[r2SCAN+rVV10] Br1 La1 O5 Te2 (space group No. 139): nearest-neighbour bond length d(Te–O) = 1.93 Å, nearest-neighbour bond length d(La–O) = 2.62 Å, nearest-neighbour bond length d(Te–Br) = 3.34 Å